Q: What does r²SCAN ΔSCF on r²SCAN+rVV10 geometries give for a surface Ti atom (bonded to 5 N, and to F of the adsorbate; 0.1 Å below the adsorbate-free surface's top heavy atom; one of 2 alike) beside intact adsorbed SiF2 on bare TiN(100) surface (θ = 0.86 nm⁻²) (remark: its lab check passed, but had no case like this; its calibration, in a metal, may not carry over)?
A: The binding energy of the Ti 2p3/2 photoemission line (zero at the Fermi level, calibrated using one measured line) is 454.88 eV.

Q: What does r²SCAN ΔSCF on r²SCAN+rVV10 geometries give for a Ti atom (in a molecule with no bond to the surface; bonded to 4 Br) of intact adsorbed TiBr4 on amorphous SiO2 with 4.1 OH per nm² (coverage 0.69 per nm²) (remark: its lab check passed, but had no case like this; one small patch, and a learned potential made the glass; the surface is metastable, as it has a lower form; its calibration, in a metal, may not carry over; less sure for a transition metal in a compound)?
A: The Ti 2p3/2 core-level binding energy (CLBE, from the surface's pre-adsorption vacuum level, aligned to one measured peak) is 463.50 eV.

Task: estimate the RPBE ΔSCF on r²SCAN+rVV10 geometries result for a surface Ti atom (bonded to 11 Ti, and to Mo and Cl of the adsorbate; 0.3 Å below the adsorbate-free surface's top heavy atom) beside the adsorbed product of the step MoCl5 → MoCl4* + Cl* on clean Ti(0001) (θ = 0.84 nm⁻²) (remark: its lab check passed, but had no case like this; the product may have lower forms).
Answer: binding energy of the Ti 2p3/2 photoemission line (zero at the Fermi level, calibrated using one measured line) 453.42 eV and binding energy offset of the titanium 2p3/2 photoemission peak from the substrate's own peak -0.31 eV

Task: estimate the LAK ΔSCF on r²SCAN geometries result for an added Ti atom (bonded to 7 O at 1.92 to 2.32 Å; 3.2 Å into the monoclinic HfO2(010) from the electrode's outer plane) at Ti on Hf's site (3.2 Å into the monoclinic HfO2(010) from the electrode's outer plane) in a stack of Mo(110)/m-HfO2(010)/Mo(110) MIM structure with 5.6 added oxygen atoms per nm² (remark: atoms' shifts narrowly missed their lab check; one small model of the interface; a final state screened by an electron from the metal, up to 1 eV under the poorly screened one; the oxide's binding energies are probably too high).
Answer: Ti 2p3/2 CEBE (zero at EF, scale calibrated to one measured line) 456.66 eV